Calculated properties

hydroxylated m-HfO2(-111) with 2.3 terminal OH, 2.3 bridging OH and 2.3 H2O per nm², C atom (bonded to 3 H and C; one of 2 alike) of intact adsorbed iPrOH, coverage 0.76 per nm²; r2SCAN on r2SCAN+rVV10 geometries; Bader charge of C (ground state) 0.01 e; Bader charge of C (with the core hole, counting its charge) -1.10 e; adsorbate's gain of Bader electrons with the core hole (which overstates the charge transfer) 0.09
4H-silicon carbide, interstitial gold atom, 4H polytype, charge -1, on the Si site with 4 C at 1.88 to 1.89 Å; DFT (r2SCAN); Bader charge of C (one atom 2.9 Å from the defect's centre, the higher in value of 2 sorts there) -2.68 e; Bader charge of Si (one atom 3.3 Å from the defect's centre) 2.77 e; Bader charge of Si (one atom 3.6 Å from the defect's centre, the lower in value of 2 sorts there) 2.68 e; Bader charge of Si (one atom 3.6 Å from the defect's centre, the higher in value of 2 sorts there) 2.75 e; Bader charge of Si (mean over 3 atoms 3.7 Å from the defect's centre) 2.75 e; Bader charge of C (mean over 2 atoms 5.3 Å from the defect's centre) -2.75 e